Simulation summary

5-atom Co cluster on the bare, p(2×2)-reconstructed Si(100) surface with buckled dimers
functional: r2SCAN+rVV10
remark: this method missed its lab check; reactions weren't searched for, so a lower one may exist
energy of a surface-bond-breaking form relative to the ground-state intact form: -1.42 eV

TiC(100)-supported Ni_4 cluster (bare support)
functional: r2SCAN+rVV10
remark: this method missed its lab check; reactions weren't searched for, so a lower one may exist
energy of a surface-bond-breaking form relative to the ground-state intact form: -0.02 eV